DFT results

1. elementary step Ru(cyclo[CH2CHCHCHCHCH])(ads) → Ru(ads) + cyclo[CH2CHCHCHCHCH](ads) on the Ru(10-15) surface: harmonic transition-state theory on optB88-vdW//rev-vdW-DF2 (remark: the same calculation in rev-vdW-DF2 missed its lab check on barriers; DFT didn't follow the whole path) log10(k_f/s⁻¹) at 200 °C 1.3, log10(k_f/s⁻¹) at 300 °C 3.3, log10(k_f/s⁻¹) at 400 °C 4.6, log10 of the reverse reaction rate per site in s⁻¹ at unit coverages and 300 °C 3.1